DFT results

amorphous gallium zinc oxide with an atomic Ga:Zn ratio of 1:2, O atom (neighbours Zn at 1.93 Å (which has 4 O), Zn at 2.01 Å (4 O), Zn at 2.03 Å (4 O), Zn at 2.27 Å (4 O)), quenched, defect-free, sample ID 1, 1 eV broadening applied, energy calibrant: measured ZnO peak; r2SCAN with half a core hole (remark: not checked against measurements; a learned potential made the glass); O K-edge absorption intensity at the top of peak 1 of 2 (as a cross section) 1.08 Mb; O K-edge absorption cross section at the 2nd of 2 peaks 1.17 Mb
gas-phase abstraction pathway from SnCl4 + SiCl3 to SnCl3 + SiCl4; PW6B95-D3(BJ)//ωB97X-D3(BJ); molar reaction enthalpy ΔrH at T = 298 K -112.8 kJ mol⁻¹
cubic ordered AlSb0.125As0.875 [F-43m], Ti at the Al position, ordered-alloy host, Wyckoff position 16e, coordinated by 4 As atoms (mean bond length 2.48 Å), growth limit most favourable to the defect, Δμ(Ti) = -1.11 eV, Δμ(Al) = -0.23 eV vs. the elemental phases; r2SCAN with HSE06 band edges (remark: not checked against measurements); formation energy at the VBM for charge state +1 0.90 eV; formation energy at the VBM for charge state 0 1.59 eV; formation energy at the VBM for charge state -1 3.06 eV; defect formation energy at mid-gap 1.59 eV
hydrolytic cleavage of the silicon–carbon bond of the low-k organosilicate model compound Si(OH)3-CH3 by H3O⁺ in aqueous acid, no further explicit waters, etchant at 1 mol/L, direct path with no adduct; ωB97M-V/SMD//B3LYP-D4 (remark: this method missed its lab check; with so few waters the separated reactants lie too high, so the etchant seems too reactive); relative Gibbs free energy of transition state 1 (H transfer, 25 °C, separated reactants = 0) 123.2 kJ mol⁻¹; relative Gibbs energy of the intermediate (bond unbroken, 25 °C, separated reactants = 0) 100.7 kJ mol⁻¹; Gibbs energy of the second transition state relative to the separated reactants (Si-O forms and Si-C breaks, 25 °C) 114.6 kJ/mol; product-complex free energy at 25 °C, referenced to the free reactants -39.0 kJ mol⁻¹
a shorted capacitor of wurtzite GaN (0001) between MoO2-ended SrMoO3(001) electrodes, 8 cation planes thick, cubic perovskite SrMoO3 strained to fit the film, abrupt single-domain model, planes counted from the interface that the polarization points away from; r2SCAN+rVV10 (remark: not checked against measurements); out-of-plane polar off-centering of cations relative to anions in cation plane 7 0.62 angstrom; out-of-plane polar off-centering of cations relative to anions in cation plane 8 0.63 angstrom
cubic boron nitride, Pd at the B position; DFT-HSE06; upper limit of the stable charge-state range 2 e
transition state for diffusion of C into the stepped Ru(10-15) surface, C coverage 1.0 atoms/nm², between the most stable surface site and the most stable subsurface site up to 2.15 Å deep; rev-vdW-DF2; C z-coordinate relative to the top atoms of the clean slab (positive towards vacuum) -0.37 angstrom; shortest C–Ru distance 1.84 angstrom; Bader effective charge of C -0.58 e
SiH adsorbed on Ir(100); RPBE//rev-vdW-DF2 (remark: the same calculation in rev-vdW-DF2 missed its lab check); ΔEf [SiH4(g)/H2(g) reference] -2.58 eV
4H-SiC [P63mc], Hg on Si's site, 4H polytype, charge 0, spin 1, on the hexagonal site of Si, about Cs symmetry, nucleus: Si with 4 C at 1.86 to 1.89 Å, 3.8 Å from the atom with the most spin, mean of 2 alike; PBEsol on HSE06 geometries (remark: rough, as it's sensitive to the k-mesh; the isotropic part lacks core polarization); Si-29 contact hyperfine constant 7.00 MHz; ²⁹Si dipolar hyperfine coupling T (A∥ = a_iso + 2T) -0.76 MHz
one H atom on suspended monolayer hexagonal BN with a tetravacancy of one N and its three bonded neighbours, atom at the site where it lands; HSE06-D3(BJ) on r2SCAN+rVV10 geometries (remark: bonds of the sheet break open); net spin magnetic moment μs 1 μB; calculated HOMO–LUMO gap at the Γ point in a periodic sheet of 68 atoms 2.08 eV
gaseous Cu(SiCl3)(dmap), dmap: 1-dimethylamino-2-propoxide; ωB97X-D3(BJ); permanent electric dipole moment (μ) 6.41 D
breaking of the silicon–silicon bond in SiH3-SiH3 (a molecular model of silicon) by the NH2O⁻ ion in water, 3 extra explicit H2O, [etchant] = 1 M, associative pathway; LC-ωPBE-D3(BJ)/SMD//B3LYP-D4 (remark: this method missed its lab check); free energy of activation ΔG_act (25 °C, max. rise from reactants or any prior minimum) 60.6 kJ mol⁻¹; log10 of the reaction rate per bond in 1/s from the Eyring equation at 25 °C with 1 M etchant 2.2
AlAs [F-43m], Mn on Al's site at the As core of the 30° Shockley partial, Burgers vector 1/6⟨112⟩, line along ⟨110⟩, glide plane (111), core structure: glide set, with its core atoms paired along the line, one defect per 16.1 Å of line; dielectric-dependent r2SCAN hybrid on r2SCAN geometries (remark: the same calculation in r2SCAN missed its lab check in Si; includes the potential of a charged line, which depends on the cell); dislocation binding energy of the defect with charge -1, positive if attractive 0.57 eV
amorphous In-Ga-Zn-O (In:Ga:Zn = 5:1:6), In atom (bonded to 5 O and 1 H; to 5 O without the defect; 2.00 Å from the defect) at an O vacancy with one H 2.1 Å away (charge -1; as H on metal; the missing O was bonded to 2 In and 2 Zn; the metals nearest to the vacant site are In at 1.4 Å, Zn at 2.2 Å, Zn at 2.6 Å, Zn at 2.7 Å and In at 2.7 Å); DFT-r2SCAN (remark: such values missed their lab check, which had only other elements; a learned potential made the glass; the structure isn't a minimum in HSE06; it may ionize in a larger cell; metals trap two of the electrons, and in HSE06 such forms are almost never as stable as charge +1; the sign means little, as η is near 1); ¹¹⁵In quadrupolar coupling constant C_Q 105 MHz; asymmetry parameter η of the electric field gradient tensor 0.99
wurtzite gallium(III) nitride [P63mc], W interstitial defect, charge +2, spin 1, about Cs symmetry, nucleus: Ga with 4 N at 1.90 to 2.00 Å, 2.84 Å from the atom with the most spin, mean of 2 alike; PBEsol on HSE06 geometries; ⁶⁹Ga quadrupolar coupling constant CQ -22.9 MHz; spin density integrated over the atom's Voronoi cell 0.021 electrons
beta-gallium(III) oxide, vanadium at the Ga position, charge 0, spin 1, on the Ga site with 6 O at a mean 2.00 Å, about Cs symmetry, nucleus: O with 2 Ga at 1.83 to 1.94 Å and 1 V at 1.98 Å, 1.98 Å from the atom with the most spin, mean of 2 alike; r2SCAN on HSE06 geometries; CQ(¹⁷O) 4.01 MHz; spin density integrated over the atom's Voronoi cell 0.026 electrons
AlH(CH3)2 adsorbate on the Al termination of Al3Ti(110) with an existing N(CH3)2 adlayer (3.6 N(CH3)2 nm⁻²), in-plane cell area 1.4 nm²; r2SCAN+rVV10//rev-vdW-DF2 (remark: the same calculation in rev-vdW-DF2 missed its lab check on clean surfaces; the layer rearranges into a higher form than its reference, and a lower one may exist; an adsorbed state may be short-lived; it may split as it lands); ΔE_ads (negative for stable adsorption) -1.28 eV
tetragonal Ta4N5 [I4/m], one F atom captured by the Ta monovacancy, F adjacent to 2 Ta and 3 N; DFT-r2SCAN (remark: rough, from a coarse k-mesh); trace of the relaxation volume tensor 5.5 Å³
polar orthorhombic (Pca21) Hf0.5Zr0.5O2 with Sr on 6.25% of the cation sites and compensating vacancies on 3.12% of the O sites, clamped to the polar phase's (001) plane at -2% biaxial strain, in its own lowest orientation, one quasi-random Hf15Zr15Sr2O62 cell; DFT-PBEsol (remark: not checked against measurements); total energy relative to the ferroelectric orthorhombic (Pca2_1) film -22.9 meV per formula unit
amorphous In-Ga-Zn-O (In:Ga:Zn = 2:1:3), O atom (neighbours Ga at 1.84 Å (which has 4 O), In at 2.13 Å (5 O), In at 2.15 Å (5 O); 2.36 Å from the defect) at an O vacancy (charge 0; the missing O was bonded to 1 In, 1 Ga and 2 Zn; nearest metals Zn at 1.6 Å, Zn at 1.6 Å, In at 2.0 Å, Ga at 2.3 Å and Zn at 3.3 Å), 1 eV broadening applied, energy calibrant: measured ZnO peak; r2SCAN with half a core hole (remark: not checked against measurements; a learned potential made the glass); O K-edge absorption intensity at the top of peak 1 of 4 (as a cross section) 0.75 Mb; O K-edge absorption cross section at the 2nd of 4 peaks 1.02 Mb; O K-edge XAS peak height (absolute cross section, 3rd of 4 peaks) 0.94 Mb; photoabsorption cross-section σ at O K-edge peak 4 of 4 0.88 Mb
O_i defect in amorphous In-Zn oxide, cation ratio In:Zn = 1:3, at a site where it rests at charge 0 as a peroxide ion, with O bonded to Zn at 2.01 Å, Zn at 2.09 Å, In at 2.21 Å, and O bonded to Zn at 1.97 Å, In at 2.15 Å; DFT-r2SCAN (remark: a learned potential made the glass; not checked against measurements, and a related check on crystals missed; one site in one model); charge-state transition level (0/2−) referenced to the VBM 0.65 eV
alpha-aluminum oxide [R-3c], Ga at the Al position paired with N at the O position, spin-1/2 center with charge +2 and roughly C1 symmetry; r2SCAN on HSE06 geometries; net spin magnetization summed over all Al sites 0.02 electrons; net spin magnetization summed over all Ga sites 0.00 electrons; net spin magnetization summed over all N sites 0.71 electrons; net spin magnetization summed over all O sites 0.28 electrons
RhAl [Pm-3m], In on Al's site, rich limits set by the pure elements or spontaneous vacancies, ignoring other compounds; optB86b-vdW on r2SCAN geometries (remark: not checked against measurements); heat of solution of bulk indium at the Rh-rich limit -0.09 eV; heat of solution of bulk indium at the Al-rich limit 1.64 eV
Te-site-doped CdTe (F-43m) with 9.0×10²⁰ As atoms per cm³ (6.25% of that sublattice), neutral dopants in a periodic supercell, lattice constants fixed at the undoped r2SCAN+rVV10 values, without SOC; HSE06 on r2SCAN geometries (remark: not checked against measurements); number of free holes contributed by each dopant atom 1; calculated undoped band-gap energy Eg0 1.541 eV
OH-terminated anatase TiO2(001) (4.7 terminal OH nm⁻²), Cl atom (in Cl3Zr; bonded to Zr; accepting an H bond from O; one of 3 alike) of the adsorbed product of the step O-H* + ZrCl4 → O-ZrCl3* + HCl, θ = 0.78 nm⁻²; PBEsol ΔSCF on r2SCAN+rVV10 geometries (remark: its lab check passed, but had no case like this; the real surface's full reconstruction is left out; the product may have lower forms); Cl 2p3/2 binding energy (referenced to the vacuum level of the adsorbate-free surface, calibrated to one measured line) 204.15 eV
tetragonal ordered Ga0.5Al0.5Sb [P-4m2], Si at the Ga position, alloy with an ordered atomic arrangement; DD-RSH-CAM (remark: this method missed its lab check); upper limit of the stable charge-state range 1 e; lowest stable charge state q 0.00 e
Rh(110) with one Rh atom 4.0 Å below the surface replaced by Pd; BEEF-vdW on rescaled rev-vdW-DF2 geometries (remark: the same calculation in rev-vdW-DF2 missed its lab check on pure metals); substitutional formation energy E_form (Pd supplied by solid palladium, Rh removed to solid rhodium) 0.30 eV; segregation energy E_seg with respect to the same type of site at a depth of 5.2 Å (negative if this site is favoured) -0.01 eV
clean silver (111) surface, ordered monolayer of the amine C12H27N (R-NH2 → RNH2*, R = dodecyl), coverage 5.56 molecules nm⁻², 2 per surface cell; rev-vdW-DF2 (remark: this kind of calculation missed its lab check; such tilts were far too large; not every molecule is bonded to the surface); mean chain tilt from the substrate normal 19.5 degrees
the gas-phase protolysis NbH3Cl2 + H2 → NbH4Cl + HCl; collision-limit rate theory on ωB97M-V//ωB97X-D3(BJ) (remark: this method missed its lab check on rates; no saddle was found, and the real rate may be far lower); base-10 logarithm of an upper bound on the probability of reaction per collision (100 °C, high-pressure limit) -26.1; base-10 logarithm of an upper bound on the probability of reaction per collision (200 °C, high-pressure limit) -20.4; base-10 logarithm of an upper bound on the probability of reaction per collision (300 °C, high-pressure limit) -16.6; base-10 logarithm of an upper bound on the probability of reaction per collision (400 °C, high-pressure limit) -14.0
amorphous indium gallium oxide with an atomic In:Ga ratio of 1:1, O atom (bonded to 1 In and 2 Ga; to 2 In and 2 Ga without the defect; 4.00 Å from the defect) at interstitial H (charge -1; as a hydroxyl; nearest metals Ga at 2.6 Å, In at 2.7 Å, In at 2.9 Å, In at 2.9 Å and Ga at 2.9 Å); DFT-r2SCAN (remark: such values missed their lab check; a learned potential made the glass; metals trap two of the electrons, and in HSE06 such forms are almost never as stable as charge +1); NQCC C_Q for ¹⁷O 4.02 MHz; asymmetry parameter η of the electric field gradient tensor 0.44
Zr(CH3)2* → Zr(CH2)(CH3)* + H* on Si-terminated ZrSi2(021) (c < a < b); harmonic transition-state theory on rev-vdW-DF2 (remark: this method missed its lab check on barriers); log₁₀ of the forward rate constant kf (s⁻¹) at 200 °C 5.7; log₁₀ of the forward rate constant kf (s⁻¹) at 300 °C 6.8; log₁₀ of the forward rate constant kf (s⁻¹) at 400 °C 7.6; log10 of the reverse rate coefficient in s⁻¹ per surface site at 300 °C, for unit coverages of the reacting species 0.2
aqueous-phase [Cr(C2H5O7P2)(OH)(H2O)3]−, octahedral, quartet, ligand bound by 2 phosphoryl O, protonated at alcohol O and phosphoryl O; ligand, in any protonation state: 1-hydroxyethane-1,1-diphosphonate; B3LYP-D4/C-PCM with no outer waters; length of the O–H bond to the most positive H atom 0.973 angstrom; zero point energy EZP 487.6 kJ mol⁻¹; coordination number of the Cr center 6